## tetragonal SnO2(110) covered by hexagonal Sc2O2S(0001)
r²SCAN+rVV10 results
separation work: 0.860 J m-2
minimum interfacial distance: 2.18 Å
interface dipole potential: -0.443 eV

## tetragonal SeO2(100) with a cubic Ag(111) overlayer
r²SCAN+rVV10 with HSE06 band edges results
remark: this method failed a lab check: a barrier's change between two metals on one substrate
Schottky barrier height for electrons: 0.790 eV
Schottky barrier height for holes: 4.23 eV

## bilayer of CaPSe3
r²SCAN+rVV10 results
remark: this method failed a lab check: work of separation
interfacial work of separation: 0.218 J m-2

## Fm-3m Co2MnSn(100) on Fm-3m LaSe(100)
r²SCAN+rVV10 results
separation work: 2.31 J m-2
minimum interfacial distance: 2.13 Å
contact potential difference (CPD): 1.93 eV

## orthorhombic LiC(112) covered by cubic CoSi(100)
r²SCAN+rVV10 results
remark: this method failed a lab check: work of separation
separation work: 1.50 J m-2

## interface of InAsP (P fraction 0.8125) with InAlAs (In fraction 0.8125) grown on InAs(001)
HSE06 + spin-orbit coupling results
ΔE_c (second layer relative to the first layer): -0.133 eV
ΔE_v (first layer relative to the second layer): -0.139 eV
theoretical energy gap of the first layer: 0.860 eV
theoretical energy gap of the second layer: 0.589 eV

## P-3m1 MgO2H2(0001) on R-3m B6P(01-12)
r²SCAN+rVV10 results
separation work: 0.291 J m-2
minimum interfacial distance: 2.44 Å
interface dipole potential: -0.454 eV

## Pt(111) on La-ended La2SiO5(010) (X1 oxyorthosilicate structure)
r²SCAN+rVV10 results
interlayer distance at the interface: 2.34 Å

## monoclinic Ba2ZnO3(001) covered by tetragonal TiAl3(001)
r²SCAN+rVV10 results
minimum interfacial distance: 1.82 Å
interface dipole potential: 2.58 eV

## cubic Bi12SiO20(100) covered by cubic HfC(100)
r²SCAN+rVV10 results
remark: this method failed a lab check: work of separation
separation work: 1.21 J m-2

## P-3m1 PtSe2(0001) on P6222 NbGe2(0001)
r²SCAN+rVV10 results
separation work: 1.03 J m-2
minimum interfacial distance: 2.57 Å
contact potential difference (CPD): 0.648 eV

## tetragonal SnO(001) with a cubic YH2(111) overlayer
r²SCAN+rVV10 with HSE06 band edges results
remark: this method failed a lab check: a barrier's change between two metals on one substrate
Schottky barrier height for electrons: -0.254 eV
Schottky barrier height for holes: 0.496 eV

## cubic SrS(100) deposited on orthorhombic Al4CO4(010)
r²SCAN+rVV10 with HSE06 band edges results
ΔE_v (film relative to the substrate): 1.99 eV
ΔE_c (film relative to the substrate): 0.202 eV

## interface of ZnO with MgZnO (Mg fraction 0.3125) grown on ZnO(10−10)
HSE06 + spin-orbit coupling results
remark: this method failed a lab check: barrier for holes
ΔE_v (first layer relative to the second layer): 0.304 eV

## cubic TmNiSb(100) covered by cubic Al(100)
r²SCAN+rVV10 results
remark: this method failed a lab check: work of separation
separation work: 2.34 J m-2

## 2D heterostructure WSSe/ZrSSe
r²SCAN+rVV10 with HSE06 band edges results
remark: this method failed a lab check: barrier for holes
ΔE_v (bottom layer relative to the top layer): -1.05 eV

## R-3m Bi(0001) on P4/nmm TaMoN(001)
r²SCAN+rVV10 results
separation work: 0.753 J m-2
minimum interfacial distance: 2.95 Å
contact potential difference (CPD): 1.21 eV

## tetragonal AgAlTe2(101) deposited on cubic Si(110)
r²SCAN+rVV10 with HSE06 band edges results
ΔE_v (film relative to the substrate): 0.146 eV
ΔE_c (film relative to the substrate): 0.992 eV

## ErSb/InGaP2(110) Schottky junction
r²SCAN with HSE06 band edges results
remark: this method failed a lab check: a barrier's change between two contacts on one III–V crystal; this method failed a lab check: a barrier's change between two nitrides or other such compounds on Si or Ge; 4f levels left out
Schottky barrier height for electrons: 0.804 eV
Schottky barrier height for holes: 0.930 eV

## TaNbO4 in C2/m, No. 12
DFT (r2SCAN) results
r²SCAN adhesion energy per unit area on silver (111): 0.21 J m-2
r²SCAN-calculated excess energy per unit area of the interface with Ag(111): 1.63 J m-2
r2SCAN wetting ratio with Ag(111): 0.12

## Fm-3m TiN(100) on Pa-3 ZnSe2(100)
r²SCAN+rVV10 with HSE06 band edges results
remark: this method failed a lab check: a barrier's change between two metals on one substrate
Schottky barrier height for electrons: 0.501 eV
Schottky barrier height for holes: 1.15 eV

## Ca2NI in P63/mmc
r²SCAN+rVV10 results
atomic volume: 22 Å^3/atom

## tetragonal Ba2Nb5O9(001) covered by orthorhombic PtSi(100)
r²SCAN+rVV10 results
separation work: 1.64 J m-2
minimum interfacial distance: 1.73 Å
contact potential difference (CPD): 2.06 eV

## trigonal Cs2PtC2(10-10) deposited on tetragonal Mg2NF(101)
r²SCAN+rVV10 with HSE06 band edges results
ΔE_v (film relative to the substrate): 1.16 eV
ΔE_c (film relative to the substrate): -0.994 eV

## tetragonal ZnGeAs2(110) covered by cubic Au(110)
r²SCAN+rVV10 results
remark: this method failed a lab check: work of separation
separation work: 1.46 J m-2

## tetragonal CoPt(101) covered by orthorhombic Ti6Ge5(110)
r²SCAN+rVV10 results
separation work: 4.13 J m-2
minimum interfacial distance: 2.43 Å
contact potential difference (CPD): -0.490 eV

## tetragonal CdZnTe2(100) [zincblende (110)] covered by cubic Ni(111)
r²SCAN+rVV10 results
remark: this method failed a lab check: work of separation
separation work: 1.49 J m-2

## Mo0.25W0.75S2 on PtSeTe
r²SCAN+rVV10 results
binding energy between the layers: 15.9 meV/Å^2
van der Waals gap: 3.62 Å
interface dipole energy: 0.0876 eV

## LiCu3 in I4/mmm, No. 139
DFT (r2SCAN) results
ΔE_f: 0.0 eV atom⁻¹

## cubic ZrOS(100) deposited on cubic NiO(100)
r²SCAN+rVV10 with HSE06 band edges results
ΔE_v (film relative to the substrate): 0.142 eV
ΔE_c (film relative to the substrate): -1.00 eV

## interface of In0.75Ga0.25As0.5P0.5 with InAlAs (In fraction 0.25) grown on InP(001)
HSE06 + spin-orbit coupling results
ΔE_c (second layer relative to the first layer): 0.687 eV
ΔE_v (first layer relative to the second layer): 0.105 eV
theoretical energy gap of the first layer: 0.960 eV
theoretical energy gap of the second layer: 1.75 eV

## tetragonal AgAlTe2(110) covered by cubic Cu(110)
r²SCAN+rVV10 results
minimum interfacial distance: 2.46 Å
interface dipole potential: 0.0618 eV